Co₂PtSi₃ in P4/mmm by PET-OMat-S (machine-learned potential) -> softest optical mode frequency at q = 0 (negative if unstable) -68.51 cm⁻¹
gallium sesquisulfide in R-3c, keeping the In₂S₃ lattice by GGA-PBE -> softest optical mode frequency at q = 0 (negative if unstable) -65.16 cm⁻¹
H₂NbSc in Pmmm by MACE-MPA-0 (machine-learned potential) -> softest optical mode frequency at q = 0 (negative if unstable) 123.0 cm⁻¹
vacancy-ordered double perovskite cesium hexabromopalladate by r²SCAN -> softest optical mode frequency at q = 0 (negative if unstable) 44.14 cm⁻¹